DFT results

When Pb₂Cu₅Hf₈ (space group P4₂/mnm, no. 136) is calculated with r2SCAN, the bulk modulus B is 94 GPa.
When Pb₂Si₂O₇ (space group C2, no. 5) is calculated with r2SCAN, the bulk modulus B is 101 GPa.